Computed values

Within HSE06, monoclinic LaCrO4Cl in #12 is found to have a theoretical band gap of 2.87 eV.
Within HSE06, CuAlAt4 in I-4 is found to have a theoretical band gap of 2.61 eV.
Within HSE06, K2PbSnTe4 in I-42m is found to have a theoretical band gap of 0.89 eV.
Within r2SCAN, orthorhombic Y2Al3 in #64 is found to have a theoretical band gap of 0.00 eV.
Within HSE06, rhombohedral CaAcAsTe in #160 is found to have a theoretical band gap of 1.45 eV.
tetragonal ScCrTaO6 in #102 was studied in HSE06, where its theoretical band gap equals 1.72 eV.
Within HSE06, cubic DyPdBi in #216 (remark: 4f levels left out) is found to have a theoretical band gap of 0.24 eV.
Within HSE06, CuTiSnS4 in Imma is found to have a theoretical band gap of 0.00 eV.
Within HSE06, triclinic H14SiC4N2F6 in #2 is found to have a theoretical band gap of 9.23 eV.
Within r2SCAN+U, trigonal LiSrCeCl6 in #163 is found to have a theoretical band gap of 2.15 eV.
triclinic C28H24CoN6O8 in #2 was studied in HSE06, where its theoretical band gap equals 3.51 eV.
Hf5Fe3 in P4/mmm was studied in r2SCAN, where its theoretical band gap equals 0.00 eV.
C5H11CoNO7S in P21 was studied in HSE06, where its theoretical band gap equals 4.76 eV.
Within HSE06, rhombohedral InUBr6 in #148 is found to have a theoretical band gap of 1.75 eV.
monoclinic Y2Ta3Si4 in #14 was studied in r2SCAN, where its theoretical band gap equals 0.00 eV.
Mg3Pd4Pt3P2 in Cmmm was studied in r2SCAN, where its theoretical band gap equals 0.00 eV.
Within HSE06, monoclinic LiPbNp2O8 in #12 is found to have a theoretical band gap of 0.00 eV.
cubic GaCr2Te4 in #227 was studied in r2SCAN+rVV10, where its theoretical band gap equals 0.00 eV.
tetragonal Ca2(HF)2(AsF6)(HF2)2F in #95 was studied in HSE06, where its theoretical band gap equals 8.00 eV.
Within HSE06, orthorhombic Bi2Se3 in Pnma is found to have a theoretical band gap of 1.53 eV. When Bi2Se3 (tetradymite, R-3m) is measured, the band gap is 0.27 eV (298 K).
monoclinic Sc2Pd3Ga2 in #12 was studied in r2SCAN, where its theoretical band gap equals 0.00 eV.
triclinic C26H26S2 in #2 was studied in r2SCAN+rVV10, where its theoretical band gap equals 2.54 eV.
rhombohedral LiHoSe2 in #166 was studied in r2SCAN (remark: 4f levels left out), where its theoretical band gap equals 1.99 eV.
triclinic BaAuF6 in #2 was studied in GW (G₀W₀@r2SCAN), where its theoretical band gap equals 3.60 eV.